DFT results

According to DFT-PBEsol, a neutral phosphorus-on-nickel antisite defect in Cs2NiP2S6 in #14 (44-atom host supercell) has a net spin moment of the cell of 5 μB and a largest spin moment on one atom of 1.229 μB.
At the DFT (r2SCAN) level, a neutral tantalum-on-silicon antisite defect in Ba3Fe3Si2TaO14 in #150 (46-atom host supercell) (remark: not the ground state) shows a net spin moment of the cell of 29 μB and a largest spin moment on one atom of 3.849 μB.